First-principles data

Task: estimate the r2SCAN on r2SCAN+rVV10 geometries result for a Cl atom (in Cl2HSi; bonded to Si) of reacted SiHCl3 (split into Cl2HSi (on Cu and O) and Cl (on Cu)) on clean Cu₂O(111) surface (adsorbate coverage of 0.81 per nm²) (remark: another termination may be more stable; the surface is metastable, as it has a lower form; includes a rearrangement of the slab; other products may be lower; less sure, as electrons probably drifted into a level that the hole pulls down).
Answer: Bader charge on Cl in the core-hole state, including the charge of the hole 0.03 e and number of electrons gained by the adsorbate on core-hole formation from Bader analysis, which overestimates the charge transfer 0.24